- Sr2SH2 [No. 164], constrained to the Ba2SH2 lattice: rSCAN calculated minimum direct energy gap 3.515 eV
- AuPt [P-6m2]: HSE12s volume per atom 20.3 Å3/atom